At the hybrid DFT (HSE06) level, the (001) surface plane of intermetallic SrMg₂Rh [Cmcm] (8.0 Å film) (remark: doubtful: it includes the strain energy of another functional's geometry) shows a surface formation energy of 0.74 J m-2.

According to LAK, the strontium hafnium telluride Sr₂HfTe₄ [Pbam] has a computed direct gap E_g,dir of 0.788 eV.